{"compound": "Mo", "space_group": "Im-3m", "system": "solute W on the (110) surface, unreconstructed, with the step along [1-11], on the vicinal (5 4 -1) surface with terraces 11.5 Å wide, one W per 8.1 Å of step, with W in place of a top-layer Mo atom in the terrace's middle", "method": "RPBE on rescaled PBEsol geometries", "W magnetic moment [Bohr magnetons]": 0.0}
{"compound": "Cu", "space_group": "Fm-3m, No. 225", "system": "solute W on the (100) surface, unreconstructed, with the step along [011], on the vicinal (9 -1 1) surface with terraces 11.4 Å wide, one W per 7.6 Å of step, with W attached to the step as an adatom", "method": "PBEsol", "W magnetic moment [Bohr magnetons]": 1.6}